Simulation summary

## Ge3Hf5Os [P6_3/mcm, #193]
PBEsol results
net magnetic moment μ: 0.00 Bohr magnetons per atom

## As2Co2NiO8 [P2_1/c, #14]
r2SCAN+U results
atomic volume: 11.8 Å3/atom

## BaMgO6Sn2 [C2/m, #12]
HSE06 results
calculated band gap: 4.58 eV

## BiO3RbSr [P2_13, #198]
r2SCAN results
G-modulus: 10 GPa
Young modulus: 26 GPa

## AlNb6Ta [R-3m, #166]
r2SCAN results
ΔE vs. competing phases: 42 meV/atom
density of states at the Fermi level: 1.07 per eV per atom

## Be3Te4Zn [P-43m, #215]
r2SCAN results
atomic volume: 24.1 Å3/atom

## BeGaNS [R3m, #160]
HSEsol results
calculated band gap: 1.04 eV

## Ge2SiSe3 [P21/m]
r2SCAN+rVV10 results
net magnetic moment μ: 0.00 Bohr magnetons per atom